First-principles data

| crystal | space group | system | theory | result | lab value |
|---|---|---|---|---|---|
| Ge5 S3 Sn1 Te3 | No. 1 | germanium-site aluminum (site 3 of 5), 1 in 10 | DFT-HSE06 | calculated widest gap near the Fermi level 0.403 eV; calculated gap between filled and empty levels 0.000 eV | - |
| elpasolite Cs2NaInBr6 | - | neutral cesium self-interstitial, 30-atom cell | mBEEF | calculated widest gap near the Fermi level 2.217 eV; calculated gap between filled and empty levels 0.000 eV | - |
| Ca1 Cl1 O1 | - | neutral chlorine monovacancy in a sheet, 24-atom cell | HISS | calculated widest gap near the Fermi level 4.120 eV; calculated gap between filled and empty levels 4.120 eV; net spin moment of the cell 1 μB; largest spin moment on one atom 0.520 μB | - |
| AgInTe2 | I-42d | - | M06-SX | calculated widest gap near the Fermi level 1.119 eV; calculated gap between filled and empty levels 1.119 eV | band gap 0.93 eV |